First-principles data

compound; space group; system; functional; remark; result
hexagonal NbCo₂; P6₃/mmc, #194; (0001) plane strained biaxially by -0.8%; HSE06; -; "DOS near EF (about ±0.4 eV) 0.483 states/eV per atom; spin polarisation of the electronic states near the Fermi level -7.71 %; largest on-site spin moment 2.031 μB"
trigonal ReWSe₄; P3̄m1, #164; at 6 gigapascals; mTASK; -; DOS near EF (about ±0.4 eV) 0.447 states/eV per atom
NiIn2O4; Fd-3m; no spin; BLYP; -; DOS near EF (about ±0.4 eV) 1.004 states/eV per atom
monoclinic ordered Zr₀.₂₅Ti₀.₇₅Se₃; Cm, #8; +1% axial strain along [100] at fixed cross-section; rev-vdW-DF2; -; "DOS near EF (about ±0.4 eV) 0.232 states/eV per atom; E_strain 0.627 meV atom⁻¹; axial stress under uniaxial loading (tensile positive) 0.976 GPa"
trigonal AuCu₅Sn₆; P3̄m1, #164; -; PBEsol; -; DOS near EF (about ±0.4 eV) 0.326 states/eV per atom
trigonal La₃TiAl₂O₉; P3̄m1, #164; -; r2SCAN; doubtful: the run may have ended in a false, metastable or unconverged electronic or spin state; "DOS near EF (about ±0.4 eV) 0.266 states/eV per atom; largest on-site spin moment 0.689 μB"
InB7N8; Imm2; -; r2SCAN+rVV10; -; DOS near EF (about ±0.4 eV) 0.039 states/eV per atom
tetragonal Mn₂Pd₁₂BiSb; I4/mmm, #139; ferromagnetic; WC; -; "DOS near EF (about ±0.4 eV) 0.686 states/eV per atom; spin polarisation of the electronic states near the Fermi level 9.63 %; largest on-site spin moment 3.984 μB"
monoclinic ordered W₀.₅Mo₀.₅P₁.₂₅As₀.₇₅; Cm, #8; at 3 gigapascals; MS1; -; DOS near EF (about ±0.4 eV) 0.193 states/eV per atom
monoclinic C₂H₆Te₆; P2₁/c, #14; -; r2SCAN+D3(BJ)-ATM; -; DOS near EF (about ±0.4 eV) 0.210 states/eV per atom
PbCuAsS4; C2; -; PBEsol; -; "DOS near EF (about ±0.4 eV) 0.354 states/eV per atom; E − E(I4̄ order, 100% unlike pairs) 6.409 meV atom⁻¹"
hexagonal W₂Fe₃Sb; P6₃/mmc, #194; -; GAM; -; "DOS near EF (about ±0.4 eV) 0.733 states/eV per atom; spin polarisation of the electronic states near the Fermi level -29.70 %; largest on-site spin moment 2.433 μB"
trigonal W₃VS₆Se₂; P3m1, #156; at 4 gigapascals; r2SCAN+D3(BJ); -; "DOS near EF (about ±0.4 eV) 0.093 states/eV per atom; spin polarisation of the electronic states near the Fermi level -49.07 %; largest on-site spin moment 0.821 μB"
tetragonal Ni₈CuRhAl₁₀; I4/mmm, #139; (001) plane strained biaxially by +3%; r2SCAN; -; "DOS near EF (about ±0.4 eV) 0.409 states/eV per atom; E_strain 11.89 meV atom⁻¹; avg. in-plane stress (+ = tension) 5.298 GPa"
Ti2AsPSe8; C2/m; -1.2% biaxial strain in the (001) plane; rev-vdW-DF2; -; "DOS near EF (about ±0.4 eV) 0.406 states/eV per atom; E_strain 1.698 meV atom⁻¹; avg. in-plane stress (+ = tension) -1.051 GPa"
cubic Zr₄Cu₃Ni₅Sn₄; P4̄3m, #215; -; r2SCAN+rVV10; -; DOS near EF (about ±0.4 eV) 0.329 states/eV per atom
monoclinic Cu₂Ni₂TeO₆; C2/m, #12; -; PBEsol; -; "DOS near EF (about ±0.4 eV) 0.280 states/eV per atom; spin polarisation of the electronic states near the Fermi level 21.88 %; largest on-site spin moment 1.461 μB"
Mo2HfPtSe8; P2/m; at 2 GPa; rev-vdW-DF2; -; DOS near EF (about ±0.4 eV) 0.630 states/eV per atom
monoclinic In₈Ge₃; C2/m, #12; -; vdW-DF-C09; doubtful; DOS near EF (about ±0.4 eV) 0.423 states/eV per atom
4Hb-TaS₂; -; (0001) plane strained biaxially by +1.5%; rev-vdW-DF2; -; "DOS near EF (about ±0.4 eV) 0.547 states/eV per atom; E_strain 6.177 meV atom⁻¹; avg. in-plane stress (+ = tension) 3.426 GPa"
monoclinic VPt₄Ni₃Si₄; Pm, #6; -; vdW-DF-C09; -; DOS near EF (about ±0.4 eV) 0.598 states/eV per atom
Ruddlesden–Popper Sr₃Ru₂O₇; I4/mmm, #139; (001) plane strained biaxially by -2.4%; TPSS; -; "DOS near EF (about ±0.4 eV) 0.430 states/eV per atom; spin polarisation of the electronic states near the Fermi level -9.73 %; largest on-site spin moment 1.131 μB"
trigonal TaWV₂S₈; P3m1, #156; -; HSE06+D3(BJ); -; "DOS near EF (about ±0.4 eV) 0.114 states/eV per atom; spin polarisation of the electronic states near the Fermi level -23.09 %; largest on-site spin moment 1.048 μB"
orthorhombic V₄WCr₃N₄; Amm2, #38; -; WC; -; DOS near EF (about ±0.4 eV) 0.523 states/eV per atom